First-principles data

Compound; Symmetry; System; Theory; Remark; Result
zinc-blende InP; F-43m; vacancy of P next to interstitial H, charge +1, spin 1/2, about Cs symmetry, nucleus: P with 4 In at 2.55 to 2.60 Å, 2.6 Å from the atom with the most spin; r²SCAN on HSE06 geometries; this charge is never the stable one; site spin magnetisation (Voronoi-cell integration) 0.048 electrons
monoclinic zirconium(IV) oxide; P2₁/c; Ca_Zr–V_O center, charge -1, spin 1/2, on the O site with 3 Zr at a mean 2.09 Å, about C1 symmetry, nucleus: Zr with 7 O at 2.06 to 2.27 Å, 3.4 Å from the atom with the most spin; PBEsol on HSE06 geometries; -; site spin magnetisation (Voronoi-cell integration) 0.009 electrons
3C-SiC; F-43m; Ag on Si's site, 3C polytype, charge 0, spin 3/2, about Td symmetry, nucleus: Si with 4 C at 1.88 to 1.89 Å, 5.34 Å from the atom with the most spin, mean of 12 alike; r²SCAN on HSE06 geometries; -; site spin magnetisation (Voronoi-cell integration) -0.001 electrons
β-Si3N4; P63/m; Tc on Si's site, charge 0, spin 1/2, about Cs symmetry, nucleus: Si with 4 N at 1.71 to 1.75 Å, 3.27 Å from the atom with the most spin, mean of 2 alike; DD-PBE0 on HSE06 geometries; -; site spin magnetisation (Voronoi-cell integration) 0.006 electrons
elemental silicon; -; Ga_Si–S_Si center, charge 0, spin 1/2, about C3v symmetry, nucleus: Si with 4 Si at 2.36 to 2.37 Å, 5.88 Å from the atom with the most spin, mean of 6 alike; PBEsol on HSE06 geometries; probably depends on the cell's size; site spin magnetisation (Voronoi-cell integration) 0.008 electrons
monoclinic hafnium(IV) oxide; P2₁/c; C_O–Sn_Hf center, charge +1, spin 1/2, on the O site with 3 Hf at a mean 2.08 Å, about C1 symmetry, nucleus: Sn with 5 O at 2.06 to 2.19 Å and 1 C at 2.14 Å, part of the defect, 2.14 Å from the atom with the most spin; r²SCAN on HSE06 geometries; this charge is never the stable one; site spin magnetisation (Voronoi-cell integration) -0.008 electrons
rutile tin(IV) oxide; -; Tc_Sn center, charge +2, spin 1/2, about D2h symmetry, nucleus: Sn with 6 O at 2.04 to 2.14 Å, 3.21 Å from the atom with the most spin, mean of 2 alike; r²SCAN on HSE06 geometries; -; site spin magnetisation (Voronoi-cell integration) 0.019 electrons
alpha-quartz SiO2; P3221; S on O's site next to interstitial F, charge 0, spin 1/2, about C1 symmetry, nucleus: Si with 3 O at 1.60 to 1.61 Å and 1 S at 2.09 Å, 2.09 Å from the atom with the most spin; r²SCAN on HSE06 geometries; -; site spin magnetisation (Voronoi-cell integration) 0.005 electrons
hafnium zirconate; Pc; Au_Hf center, polar orthorhombic phase, Hf and Zr in alternate (001) planes, charge 0, spin 1/2, about C1 symmetry, nucleus: Zr with 7 O at 2.02 to 2.26 Å, 2.13 Å from the atom with the most spin; DD-PBE0 on HSE06 geometries; -; site spin magnetisation (Voronoi-cell integration) -0.006 electrons
sinoite (disilicon dinitride oxide); -; Sc_Si center, charge +1, spin 1, about C1 symmetry, nucleus: Si with 1 O at 1.61 Å and 3 N at 1.71 to 1.75 Å, 1.75 Å from the atom with the most spin; DD-PBE0 on HSE06 geometries; -; site spin magnetisation (Voronoi-cell integration) -0.004 electrons
cubic yttrium sesquioxide; -; F_O–Zr_Y center, charge -1, spin 1/2, on the Y site with 6 O at a mean 2.28 Å, about C1 symmetry, nucleus: Zr with 5 O at 2.07 to 2.44 Å, part of the defect, 3.94 Å from the atom with the most spin; r²SCAN on HSE06 geometries; -; site spin magnetisation (Voronoi-cell integration) 0.005 electrons
tetragonal strontium titanium trioxide; -; Ru_Ti center, charge +1, spin 3/2, about C1 symmetry, nucleus: Ru with 6 O at 1.90 to 1.96 Å, part of the defect and with the most spin; PBEsol on HSE06 geometries; some of the distortion may be the host's own; site spin magnetisation (Voronoi-cell integration) 1.727 electrons
gallium monophosphide; -; Si_Ga–Si_Ga center, charge +1, spin 1/2, about C2v symmetry, nucleus: P with 1 Si at 2.27 Å and 3 Ga at 2.37 to 2.39 Å, 2.27 Å from the atom with the most spin, mean of 2 alike; PBEsol on HSE06 geometries; -; site spin magnetisation (Voronoi-cell integration) 0.064 electrons
diamond (carbon); -; Ni_C center, charge -2, spin 1, about C3v symmetry, nucleus: C with 4 C at 1.54 to 1.55 Å, 2.96 Å from the atom with the most spin, mean of 3 alike; r²SCAN on HSE06 geometries; -; site spin magnetisation (Voronoi-cell integration) 0.010 electrons
θ-aluminum(III) oxide; -; Si_Al center, charge 0, spin 1/2, on the Al site with 4 O at a mean 1.77 Å, about C1 symmetry, nucleus: Si with 4 O at 1.69 to 1.75 Å, part of the defect and with the most spin; PBEsol on HSE06 geometries; this charge is never the stable one; site spin magnetisation (Voronoi-cell integration) 0.326 electrons
rutile germanium(IV) oxide; P4₂/mnm; Pt_Ge center, charge +1, spin 1/2, about D2h symmetry, nucleus: Ge with 6 O at 1.85 to 1.92 Å, 2.94 Å from the atom with the most spin, mean of 2 alike; HSE; -; "site spin magnetisation (Voronoi-cell integration) -0.001 electrons; PAW-sphere s spin population of the atom -0.001 electrons; p contribution to the site's PAW-sphere spin magnetisation -0.001 electrons"
bixbyite diindium trioxide; -; Au_In center, charge +1, spin 1/2, on the In site with 6 O at a mean 2.18 Å, about Ci symmetry, nucleus: In with 6 O at 2.12 to 2.27 Å, 3.38 Å from the atom with the most spin, mean of 2 alike; r²SCAN on HSE06 geometries; this charge is never the stable one; site spin magnetisation (Voronoi-cell integration) -0.001 electrons
aluminium nitride; -; Si_Al–Zr_Al center, charge +1, spin 1/2, about C1 symmetry, nucleus: Zr with 5 N at 2.03 to 2.73 Å, part of the defect and with the most spin; PBEsol on HSE06 geometries; -; site spin magnetisation (Voronoi-cell integration) 0.537 electrons
hexagonal La2O3; P-3m1; Y on La's site next to a vacancy of O, charge -1, spin 1/2, on the O site with 6 La at a mean 2.73 Å, about C1 symmetry, nucleus: La with 7 O at 2.35 to 2.83 Å, 3.84 Å from the atom with the most spin; PBEsol on HSE06 geometries; "this charge is never the stable one; the defect's images may have set the spin's place"; site spin magnetisation (Voronoi-cell integration) 0.067 electrons
zirconium(IV) silicate; I4₁/amd; La_Zr–V_O center, charge -2, spin 1/2, about Cs symmetry, nucleus: La with 7 O at 2.33 to 2.60 Å, part of the defect, 3.49 Å from the atom with the most spin; DD-PBE0 on HSE06 geometries; -; site spin magnetisation (Voronoi-cell integration) 0.100 electrons
β-Ga2O3; C2/m; C on O's site, charge -1, spin 1/2, on the O site with 3 Ga at a mean 1.87 Å, about Cs symmetry, nucleus: Ga with 4 O at 1.84 to 1.85 Å, 3.36 Å from the atom with the most spin, mean of 2 alike; HSE; -; "site spin magnetisation (Voronoi-cell integration) 0.000 electrons; p contribution to the site's PAW-sphere spin magnetisation -0.001 electrons"
hafnon (hafnium(IV) silicate); -; B_Si–V_O center, charge +2, spin 1/2, about Cs symmetry, nucleus: Hf with 8 O at 2.10 to 2.31 Å, 4.07 Å from the atom with the most spin; DD-PBE0 on HSE06 geometries; -; site spin magnetisation (Voronoi-cell integration) 0.002 electrons
germanium; -; Co_Ge center, at the measured lattice, charge -2, spin 3/2, about Td symmetry, nucleus: Co with 4 Ge at 2.35 to 2.36 Å, part of the defect and with the most spin; r²SCAN on HSE06 geometries; -; site spin magnetisation (Voronoi-cell integration) 2.128 electrons
magnesium monoxide; -; Cd_Mg center, charge +1, spin 1/2, about D2h symmetry, nucleus: Cd with 6 O at 2.14 to 2.22 Å, part of the defect, 2.14 Å from the atom with the most spin; r²SCAN on HSE06 geometries; -; site spin magnetisation (Voronoi-cell integration) 0.121 electrons
zinc-blende SiGe; -; Hg_Si center, an ordered alloy, charge -1, spin 1/2, about Cs symmetry, nucleus: Si with 4 Ge at 2.39 to 2.41 Å, 6.15 Å from the atom with the most spin, mean of 2 alike; DD-PBE0 on HSE06 geometries; sensitive to the k-mesh; site spin magnetisation (Voronoi-cell integration) 0.029 electrons
anatase TiO2; I41/amd; Y on Ti's site next to Y on Ti's site, charge -1, spin 1/2, about C1 symmetry, nucleus: Y with 6 O at 2.10 to 2.28 Å, part of the defect, 4.64 Å from the atom with the most spin; DD-PBE0 on HSE06 geometries; -; site spin magnetisation (Voronoi-cell integration) 0.000 electrons